| Compound | Case | Method | Remark | Enthalpy at 298 K with respect to the infinitely separated reactants [kJ/mol] |
|---|---|---|---|---|
| the reactant complex of the gas-phase ligand exchange Ni(acac)2 + SiH2I2 → Ni(acac)I + SiH2IOC(CH3)(CHC(CH3)(O)) | triplet; acac: acetylacetonate | r2SCAN-D4//ωB97X-D3(BJ) (ωB97X-V for some structures) | not checked against measurements; a ground state's spin is unsure | -35.4 |
| pre-reactive complex of the abstraction ReF₆ + SiCl₃ → ReF₅ + SiCl₃F in the gas phase | spin multiplicity 3 | r2SCAN-D4//ωB97X-D3(BJ) | not checked against measurements; strong spin-orbit coupling is left out | -12.2 |
| prereaction complex for the ligand exchange Sc(C₂H₅)₂Br(g) + Zn(C₂H₅)₂(g) → Sc(C₂H₅)₃(g) + Zn(C₂H₅)Br(g) | S = 0 | r2SCAN-D4//ωB97X-D3(BJ) | not checked against measurements | -108.8 |
| product complex of the gas-phase ligand exchange Al(CH3)F2 + Al(CH3)3 → Al(CH3)2F + Al(CH3)2F | S = 0 | PW6B95-D3(BJ)//ωB97X-D3(BJ) | not checked against measurements | -198.6 |
| the reactant complex of the gas-phase protolysis RhCl3 + CH3SH → Rh(CH3S)Cl2 + HCl | singlet | ωB97M-V//ωB97X-D3(BJ) | not checked against measurements; a ground state's spin is unsure | -146.6 |
| reactant complex of the gas-phase ligand exchange Hf(N(CH3)2)3Cp + Al(CH3)3 → Hf(N(CH3)2)2(CH3)Cp + Al(N(CH3)2)(CH3)2 | S = 0 | r2SCAN-D4//ωB97X-D3(BJ) | not checked against measurements | -92.5 |
| reactant complex of the gas-phase abstraction Ti(N(CH3)2)2Cl2 + CH3 → Ti(CH3NCH2)(N(CH3)2)Cl2 + CH4 | 2S+1 = 2 | PW6B95-D3(BJ)//ωB97X-D3(BJ) | not checked against measurements | -7.8 |
| prereaction complex for the ligand exchange MoI₄(g) + SiCl₄(g) → MoClI₃(g) + SiCl₃I(g) | spin multiplicity 3 | ωB97M-V//ωB97X-D3(BJ) | not checked against measurements | -12.2 |
| reactant complex (RC) for InCl₃ + (CH₃)₂NNH₂ → In(CH₃N(CH₃)NH)Cl₂ + HCl (protolysis, gas phase) | S = 0 | PW6B95-D3(BJ)//ωB97X-D3(BJ) | not checked against measurements | -133.8 |
| prereaction complex for the ligand exchange ScCl₃(g) + SiF₄(g) → ScCl₂F(g) + SiClF₃(g) | S = 0 | PBE0-D3(BJ)//ωB97X-D3(BJ) | not checked against measurements | -47.0 |
| pre-reactive complex of the abstraction TaCl₅ + GeH₃ → TaCl₄ + GeH₃Cl in the gas phase | 2S+1 = 2 | PW6B95-D3(BJ)//ωB97X-D3(BJ) | not checked against measurements; strong spin-orbit coupling is left out | -40.5 |
| the product complex of the gas-phase ligand exchange BBr3 + Al(C2H5)3 → BBr2CH2CH3 + Al(C2H5)2Br | singlet | r2SCAN-D4//ωB97X-D3(BJ) | not checked against measurements | -185.7 |
| product complex (PC) for Rh(CH₂CHCH₂)(CO)₂ + CH₃CH₂OH → Rh(CH₃CH₂O)(CO)₂ + CH₃CHCH₂ (protolysis, gas phase) | S = 0 | PW6B95-D3(BJ)//ωB97X-D3(BJ) | not checked against measurements | 7.7 |
| pre-reaction complex of the gas-phase oxidative addition Ru(CO)₃ + H₂S → RuH(SH)(CO)₃ | S = 0 | PW6B95-D3(BJ)//ωB97X-D3(BJ) | not checked against measurements | -111.2 |
| reactant complex of the gas-phase oxidative addition CuCp + CH3CH2I → Cu(C2H5)CpI | S = 0 | ωB97M-V//ωB97X-D3(BJ) | not checked against measurements | -104.1 |
| prereaction complex for the ligand exchange SiH₃OCH₃(g) + AlH₃(g) → SiH₄(g) + AlH₂(CH₃O)(g) | S = 0 | PBE0-D3(BJ)//ωB97X-D3(BJ) | not checked against measurements | -88.1 |